First-principles data

* 2H-AlCuO$_2$ in P6$_3$/mmc, neutral V$_{\mathrm{Al}}$ defect, periodic cell with 32 atoms: PBEsol (remark: doubtful) total magnetization of the cell 2.999 Bohr magnetons